Computed values

Formula; Space group; System; Theory; Energy relative to the unstrained cell [meV/atom]; Mean in-plane stress, positive in tension [GPa]
InHF2; P4/mmm; biaxial ε∥ = +1.5%, (001) plane; PET-OMAD-S (machine-learned potential); 5.559; 3.497